First-principles data

bare Cu(111), ordered monolayer of the phosphonic acid C18H39O3P (R-PO(OH)2 → RPO3H* + ½ H2, R = octadecyl), 5.21 molecules per nm², 2 per cell by optB88-vdW on rev-vdW-DF2 geometries (remark: not checked against measurements; noisy by about 0.05 eV) => bare-surface work function Φ<sub>0</sub> 5.10 eV
bare TiN(100), ordered monolayer of the amine C12H27N (R-NH2 → RNH2*, R = dodecyl), 4.48 molecules per nm², 2 per cell by optB88-vdW on rev-vdW-DF2 geometries (remark: not checked against measurements; noisy by about 0.05 eV) => bare-surface work function Φ<sub>0</sub> 3.19 eV
bare Mo(110), ordered monolayer of the phosphonic acid C4H11O3P (R-PO(OH)2 → RPO3H* + ½ H2, R = butyl), 4.77 molecules per nm², 1 per cell by optB88-vdW on rev-vdW-DF2 geometries (remark: not checked against measurements; noisy by about 0.05 eV) => bare-surface work function Φ<sub>0</sub> 4.84 eV
bare W(110) surface, ordered monolayer of the carboxylic acid C3H6O2 (R-COOH → RCOO* + ½ H2, R = ethyl), 4.72 molecules per nm², 1 per cell by optB88-vdW on rev-vdW-DF2 geometries (remark: not checked against measurements; noisy by about 0.05 eV) => bare-surface work function Φ<sub>0</sub> 5.07 eV